At the PET-OMat-S (machine-learned potential) level, HfPdCuGe$_{2}$ (space group I$\bar{4}$m2) shows a heat of formation of -0.4 eV/atom.

At the HSE06+D3(BJ) level, WTa2S5Te (space group P3m1) shows a heat of formation of -1.0 eV/atom.

At the HSE06 level, Si6Sn2CGe3 (space group Fmm2) shows a heat of formation of 0.3 eV/atom.

At the PET-OMAD-S (machine-learned potential) level, SnPtTe$_{4}$ (space group Imma) shows a heat of formation of -0.2 eV/atom.